First-principles data

gallium(III) nitride, sodium-for-gallium substitution (Na_Ga), charge +1, spin 3/2, about C3v symmetry, nucleus: Ga with 4 N at 1.91 to 1.96 Å, 3.35 Å from the atom with the most spin, mean of 3 alike | r²SCAN on HSE06 geometries (remark: the isotropic part lacks core polarization; in a test radical the isotropic part was over 25% off the all-electron value) | Fermi contact term for ⁶⁹Ga -18.8 MHz | dipolar hyperfine coupling T(⁶⁹Ga) (A∥ = A_iso + 2T) 0.45 MHz
monoclinic gallium(III) oxide, vacancy–nitrogen defect pair (V_O–N_O), charge +2, spin 1/2, on the O site with 4 Ga at a mean 2.01 Å and the O site with 3 Ga at a mean 1.87 Å, about C1 symmetry, nucleus: Ga with 3 O at 1.83 to 1.87 Å and 1 N at 1.90 Å, 1.9 Å from the atom with the most spin | PBEsol on HSE06 geometries (remark: the isotropic part lacks core polarization) | Fermi contact term for ⁶⁹Ga -107 MHz | dipolar hyperfine coupling T(⁶⁹Ga) (A∥ = A_iso + 2T) 2.63 MHz